Simulation summary

| Crystal | Symmetry | Case | Theory | Remark | Result |
|---|---|---|---|---|---|
| monoclinic CoAgTe4 | #10 | P = 0.5 GPa | SevenNet-l3i5 (machine-learned potential) | - | lowest zone-center optical phonon frequency (negative if imaginary) 46.43 cm^-1 |
| monoclinic Ta2Nb2Au | #12 | - | r²SCAN | - | calculated energy gap 0.00 eV |
| γ-P3N5 | Imm2 | at 4 GPa | PBEsol | without LO-TO splitting | maximum zone-center phonon frequency (no LO-TO splitting) 1165 cm^-1 |
| Zr2CSb | P63/mmc | - | MACE-MPA-0 (machine-learned potential) | - | G_Hill 70.90 GPa; modulus of elasticity (Hill average) 184.9 GPa; single-crystal elastic constant C11 233.3 GPa; single-crystal elastic constant C12 105.5 GPa; single-crystal elastic constant C13 122.6 GPa; single-crystal elastic constant C33 245.9 GPa |
| CoPdO2 delafossite | - | - | HSE06 | - | V/N 10.2 A^3/atom |
| hexagonal BaZnOTe | #186 | - | r²SCAN+D3(BJ) | without LO-TO splitting | maximum zone-center phonon frequency (no LO-TO splitting) 578 cm^-1 |
| tetragonal Au2AgSn | #119 | - | PBEsol | - | enthalpy of formation -0.09 eV per atom |
| orthorhombic KRb3BrCl3F4 | #38 | - | LDA | doubtful: it includes the strain energy of another functional's geometry | mixing enthalpy with respect to Amm2 KRb3Cl4F4 and Amm2 KRb3Br4F4 2.846 meV/atom |